Computed values

Q: What does PBEsol on HSE06 geometries give for Be on Si's site in 3C-SiC (F-43m) (3C polytype, charge -1, spin 1/2, about C3v symmetry, nucleus: Si with 4 C at 1.88 to 1.89 Å, 3.47 Å from the atom with the most spin, mean of 3 alike)?
A: The net unpaired spin inside the atomic Voronoi polyhedron is 0.000 electrons.